Simulation summary

copper substituting for aluminum at the metastable Σ5 (310)[001] symmetric tilt GB in θ-CuAl₂ (antisite on the Al sublattice, 1.5 Å from the boundary plane, areal density 1/0.91 nm⁻²) was studied in r²SCAN (remark: not checked against measurements), where its segregation energy E_seg (zero: solute substituting in bulk CuAl₂, negative: bound) equals -0.50 eV.